At the GGA-PBE level, cubic Y3InN (yttrium indium nitride) (Pm-3m) shows a heat of formation of -1.0 eV per atom.

According to r²SCAN, D023-Ga3Zr has a net magnetic moment μ of 0.0 μ_B/atom.

According to r2SCAN+rVV10, trigonal CaHf4C3Bi2 (P-3m1) has an average volume per atom of 18 Å³/atom.

At the VASP (PBEsol, Makov-Payne) level, Al17Ga31N48:C at a strain of −0.5% shows a (+1/−1) charge transition level (CTL) depth of -0.439 eV, a U_eff of 0.956 eV and a photoionization energy of 0.652 eV.

At the r2SCAN+D4 level, the (0001) surface of CdI (P-3m1) shows an IP of 6.0 eV.

At the r²SCAN level, rhombohedral Sr8PN3I4 (R-3m) shows a heat of formation of -1.4 eV per atom.

According to r²SCAN, mäkinenite (nickel monoselenide) has a maximum local magnetic moment of 0.51 μ_B, a saturation magnetic polarisation J_s of 0.00 T, an abs((N_↑ − N_↓)/(N_↑ + N_↓)) at E_F of 0.0 % and a FM stabilisation energy against the most favourable competing order of -6 meV per magnetic atom.

According to r2SCAN+rVV10, trigonal InGeSbO6 (P312) has a heat of formation of -1.8 eV per atom.

According to HSE06 configuration-coordinate curves, with band edges from PBE+U shifted to HSE06, the Ca–P center in Al2Ga18In16N36 (layer thickness 8 nm) has a capture barrier for electrons of 0.221 eV.

According to r²SCAN, the (100) facet of monoclinic Cu2SnO3 (copper tin oxide) (C2/m) has a vacuum work function of 4.6 eV.

According to r²SCAN, orthorhombic intermetallic Sc3Ni5 (Cmmm) has an average volume per atom of 14 Å³/atom.

According to VASP (PBEsol with hybrid band edges), a crystal of CuGaSe2 grown at anion share 1, copper share 1 and a temperature of 950 °C, with beryllium doping of 10^18.5 per cm³ has a log₁₀(p/cm⁻³) of 18.58, a log₁₀ of the charge carried by compensating defects in e per cm³ of 20.54 and a supersaturation (μ − μ_sat) of -0.624 eV.